Simulation summary

| crystal | space group | case | theory | remark | ω_max(Γ) [1/cm] |
|---|---|---|---|---|---|
| Ti₄GeN₂ | Cmcm | - | PET-OMat-S (machine-learned potential) | without LO-TO splitting | 570 |
| MgPo | F4̄3m | - | HSE | without LO-TO splitting | 220 |
| Co₂FeAl₄ | I4mm | - | MACE-MPA-0 (machine-learned potential) | without LO-TO splitting | 317 |
| FeAu₅ | Cmmm | - | EAM (force field) | not the ground state; without LO-TO splitting | 177 |
| Sc2GeO5 | C2/c | +2% uniaxial strain along [010] | r²SCAN | without LO-TO splitting | 835 |
| Sr₂Os₄GeP₃ | Amm2 | - | MACE-MPA-0 (machine-learned potential) | without LO-TO splitting | 331 |
| ZnHg₄Se₂Te₃ | I4̄m2 | - | Stillinger-Weber (force field) | without LO-TO splitting | 261 |
| NaO₂Br | C2/c | - | GGA-PBEsol | without LO-TO splitting | 695 |
| Pd₆Ge₂Si | P6̄2m | - | GGA-PBEsol | without LO-TO splitting | 366 |
| IrZrTe₄ | P2/m | - | rVV10 | without LO-TO splitting | 202 |
| BaAl₄ | I4/mmm | ε_biax = +1.5% in the (001) plane, all other strains zero | GGA-PBEsol | without LO-TO splitting | 331 |
| C₁₀H₆Tl₂F₄N₄ | C2/m | - | rVV10 | without LO-TO splitting | 3237 |
| ZrPd₄Au₄ | I4/mmm | - | PET-OMat-S (machine-learned potential) | without LO-TO splitting | 170 |
| PuIr₃B₂ | P6/mmm | (0001) in-plane biaxial strain of +2.4% | GGA-PBEsol | without LO-TO splitting | 644 |
| YUBi₂ | P4/mmm | - | GGA-PBEsol | without LO-TO splitting | 157 |
| IrTeBr | P3m1 | - | rev-vdW-DF2 | without LO-TO splitting | 219 |
| Li₂MgI₄ | Cmmm | - | GGA-PBEsol | without LO-TO splitting | 303 |
| Ag₇Pb | Fm3̄m | - | GGA-PBEsol | without LO-TO splitting | 163 |
| Ru6Al5Pb | Cmmm | - | PET-MAD-S 1.6 (machine-learned potential) | without LO-TO splitting | 342 |
| Mg₅Pd₄Co | P4/mmm | - | MACE-MPA-0 (machine-learned potential) | without LO-TO splitting | 281 |
| Rh5Ni | P-3m1 | - | SevenNet-l3i5 (machine-learned potential) | without LO-TO splitting | 306 |
| TaNbC₂ | P6̄m2 | under 5 GPa pressure | PET-OMAD-S (machine-learned potential) | without LO-TO splitting | 753 |
| CoAl₈ | I4/mmm | - | HSE | without LO-TO splitting | 366 |
| SrMgAg₂In₂ | P3̄m1 | - | HSE | without LO-TO splitting | 178 |